Pt5Cu7 (C2/m) / DFT (PBEsol) / formation enthalpy: -0.1 eV/atom
Na$_{2}$TlNbO$_{4}$ (I-42m), neutral interstitial neon atom (Ne$_\text{i}$), 32 atoms per supercell / TM / median optical transition energy: 6.867 eV
Rb$_{2}$LiAlF$_{6}$ (P-3m1) / sX-LDA / calculated largest spacing between adjacent energy levels near the Fermi level: 9.501 eV / calculated E$_{LUMO}$ − E$_{HOMO}$: 9.501 eV
Mn$_{5}$Co$_{2}$ (C2/c), (110) face, d$_{slab}$ = 7.9 Å / SOGGA (remark: doubtful) / calculated energy band gap: 0.0 eV